First-principles data

Ir$_{3}$O$_{7}$ (P2$_{1}$/c, monoclinic) by r2SCAN meta-GGA → volume 11 Å³ per atom
Sn3B2S6 (R-3m) by DFT (PBEsol) → volume 21 Å³ per atom
NaSiBO$_{4}$ (P2$_{1}$/c, monoclinic) by r2SCAN meta-GGA → density 2.84 g/cm³, cohesive energy 6.02 eV/atom
Li$_{16}$Zn$_{8}$Al$_{16}$Se$_{39}$ (P1, triclinic) by r²SCAN+rVV10 → volume 23 Å³ per atom
NaLiSiB$_{3}$ (P-3m1, trigonal) by r2SCAN meta-GGA → elongation of the equilibrium shape 1, flatness of the equilibrium shape 3.67, share of the equilibrium shape on its main form of face 60 %, mean surface energy of the equilibrium shape 0.61 J/m², formation energy of a 5 nm particle -0.004 eV per atom, sphericity of the equilibrium shape 0.71
Cu2AuO4 (C2/c), (11-1) surface by r²SCAN+U+rVV10 → surface energy 1.3 J/m²
Zr$_{4}$CAs (Cmc2$_{1}$, orthorhombic), dilute Cu solute by r2SCAN meta-GGA → heat of solution of Cu -0.62 eV, heat of solution of Cu at saturation -0.27 eV, change of volume by one atom of Cu -0.2 Å³, excess of the heat at saturation over that from the element 0.36 eV
Ga$_{2}$CrS$_{4}$ (C2/m, monoclinic) by r²SCAN+rVV10 → bulk modulus 41 GPa